Computed values

## Ba$_6$Lu$_2$W$_3$O$_{18}$ (space group #166), absolute temperature 300 K
r2SCAN results
lattice thermal conductivity: 2.5 W/(m K)
isotopically pure lattice thermal conductivity: 2.5 W/(m K)
lattice thermal conductivity in 100 nm grains: 2.1 W/(m K)
lattice thermal diffusivity: 1.1 mm²/s
isochoric heat capacity: 2.31 MJ/(m³ K)
heat capacity weighted anharmonic linewidth percent of frequency: 2.2

## Cr$_2$VSe$_4$ (space group #12), absolute temperature 600 K
r2SCAN results
lattice thermal conductivity: 4.2 W/(m K)
isotopically pure lattice thermal conductivity: 4.2 W/(m K)
lattice thermal conductivity in 100 nm grains: 3.2 W/(m K)
lattice thermal diffusivity: 2.0 mm²/s
isochoric heat capacity: 2.08 MJ/(m³ K)
heat capacity weighted anharmonic linewidth percent of frequency: 1.7

## BaSrMg$_2$Si$_2$ (space group #99), absolute temperature 300 K
r2SCAN results
remark: metallic, and in good metals electrons carry most of the heat; the lattice part leaves out scattering by electrons, so may be too high
lattice thermal conductivity (a): 4.2 W/(m K)
lattice thermal conductivity (b): 4.2 W/(m K)
lattice thermal conductivity (c): 2.4 W/(m K)

## Ca$_2$WO$_5$ (space group #5), absolute temperature 600 K
r2SCAN results
lattice thermal conductivity: 2.7 W/(m K)
isotopically pure lattice thermal conductivity: 2.7 W/(m K)
lattice thermal conductivity in 100 nm grains: 2.2 W/(m K)
lattice thermal diffusivity: 1.0 mm²/s
isochoric heat capacity: 2.55 MJ/(m³ K)
heat capacity weighted anharmonic linewidth percent of frequency: 5.1

## HfTiO4 (space group P-1), at 600 K
r2SCAN results
lattice thermal conductivity: 3.0 W/(m K)
isotopically pure lattice thermal conductivity: 3.0 W/(m K)
lattice thermal conductivity in 100 nm grains: 2.6 W/(m K)
lattice thermal diffusivity: 0.86 mm²/s
isochoric heat capacity: 3.50 MJ/(m³ K)
heat capacity weighted anharmonic linewidth percent of frequency: 5.0

## α′-AlH$_3$, absolute temperature 300 K
r2SCAN results
lattice thermal conductivity (a): 40 W/(m K)
lattice thermal conductivity (b): 34 W/(m K)
lattice thermal conductivity (c): 56 W/(m K)

## MnPdTiSe$_4$ (space group #8), absolute temperature 300 K
r2SCAN results
remark: metallic, and in good metals electrons carry most of the heat; the lattice part leaves out scattering by electrons, so may be too high
lattice thermal conductivity (a): 0.88 W/(m K)
lattice thermal conductivity (b): 1.4 W/(m K)
lattice thermal conductivity (c): 0.78 W/(m K)

## ZnBeTe$_2$ (space group #115), absolute temperature 600 K
r2SCAN+rVV10 results
lattice thermal conductivity: 9.4 W/(m K)
isotopically pure lattice thermal conductivity: 9.7 W/(m K)
lattice thermal conductivity in 100 nm grains: 5.4 W/(m K)
lattice thermal diffusivity: 5.8 mm²/s
isochoric heat capacity: 1.60 MJ/(m³ K)
heat capacity weighted anharmonic linewidth percent of frequency: 1.5